Calculated properties

| Formula | Space group | Case | Theory | Remark | Change in work function (Φ − Φ_clean) [eV] |
|---|---|---|---|---|---|
| Rh | Fm-3m | solute Ag on the (111) surface, unreconstructed, with the B step (close-packed, with a triangular microfacet), on the vicinal (332) surface with terraces 12.3 Å wide, one Ag per 8.0 Å of step, with Ag attached to the step as an adatom | PBEsol | converged only to about 0.04 eV | -0.08 |
| Cu | Fm-3m | atomic Br adsorbate on the (100)-oriented surface, Br adsorbed at the step and coordinated to 2 Cu in the edge row, on unreconstructed stepped (9 -1 1) with 11.4 Å terraces and steps parallel to [011], one Br every 7.6 Å along the step | PBEsol | converged only to about 0.04 eV | 0.35 |